monoclinic Sr6Se5 [C2/m, No. 12]
functional: r²SCAN+rVV10
remark: without LO-TO splitting
highest zone-center phonon: 163 cm-1